First-principles data

With MS-PBEl, we obtain for cubic ordered W0.0625Mo0.9375 in #221 a computed band-gap energy of 0.00 eV.

Calculations on monoclinic K2Cd2STeSe in #8 with HSE yield a computed band-gap energy of 2.19 eV.

Calculations on NaLiV2S4 in P-3m1 with TM yield a computed band-gap energy of 0.54 eV.

Calculations on TaNb2VN4 in Pmm2 with HSE yield a computed band-gap energy of 0.00 eV.